DFT results

Within SevenNet-l3i5 (machine-learned potential), Cu2Te (Fm-3m) is found to have an elastic constant C11 of 68.98 GPa, an elastic constant C12 of 86.86 GPa and an elastic constant C44 of -20.69 GPa.
WC-type NbN (P-6m2) (-1.2% biaxial strain in the (10-10) plane) was studied in PET-OMat-S (machine-learned potential), where its lowest zone-center optical phonon frequency (negative if imaginary) equals 530.4 cm^-1.
tetragonal LaLuAl₂O₆ (I4̄2m, tetragonal) (under biaxial strain of -2% in the (001) plane) was studied in PBE+D4, where its theoretical Eg equals 3.62 eV.
tetragonal ordered Ga₀.₅Al₀.₅P (P4̄m2, tetragonal) was studied in DFT (LDA), where its formation energy per atom equals -0.50 eV atom⁻¹.
Within RPBE, orthorhombic Au₄In₇Bi (Amm2, orthorhombic) is found to have a bulk modulus B0 of 49 GPa.
Within PET-OMat-S (machine-learned potential), trigonal ordered In₀.₅Al₀.₅N (P3m1, trigonal) (under biaxial strain of -1% in the (0001) plane) (remark: without LO-TO splitting) is found to have a highest optical phonon frequency at Γ of 703 cm^-1.
Within DFT-PBEsol, BaFe2P2Br2 (C2/m) is found to have a largest local magnetic moment (spin contribution) of 1.337 μ_B.
monoclinic PdPtGeSi (Pm, monoclinic) was studied in DFT-PBEsol, where its shortest bond length from Si to its first coordination sphere equals 2.408 angstrom and its largest Si–ligand distance in the first coordination shell equals 2.907 angstrom.
orthorhombic Mo₃VS₈ (Imm2, orthorhombic) (+1% strain applied along the [001] axis) was studied in PBE+D3(BJ), where its largest S–ligand distance in the first coordination shell equals 2.406 angstrom and its mean transverse strain ε_trans equals -0.174 %.
Pb2SnTiO6 (Imm2) was studied in MACE-MPA-0 (machine-learned potential) (remark: without LO-TO splitting), where its highest optical phonon frequency at Γ equals 721 cm^-1.
cubic LiMg₂Ag (Fm3̄m, cubic) (+1.5% strain applied along the [111] axis) was studied in DFT-PBE, where its density of states within about 0.2 eV of the Fermi energy equals 0.347 states/eV per atom, its ⟨vF⟩ equals 10.26 10⁵ m/s, its strain-induced change in total energy equals 1.073 meV atom⁻¹ and its uniaxial stress (+ tensile, − compressive) equals 1.308 GPa.
Within rev-vdW-DF2, rhombohedral AuGaNI (R3m, rhombohedral) is found to have a density of states within about 0.2 eV of the Fermi energy of 0.338 states/eV per atom and a ⟨vF⟩ of 6.074 10⁵ m/s.